First-principles data

Q: What does DFT-PBEsol give for rhombohedral SrInB2O6 (R-3)?
A: The lattice constant a is 4.992 Å, the lattice constant c is 17.20 Å, the density is 4.295 g/cm³ and the mean distance to the nearest neighbour is 1.564 Å.

Task: estimate the DFT-PBEsol result for Mn4Fe2PbSi (P-4m2) (remark: doubtful).
Answer: lattice constant a 4.026 Å, lattice constant c 5.992 Å, density 9.687 g/cm³ and mean distance to the nearest neighbour 2.463 Å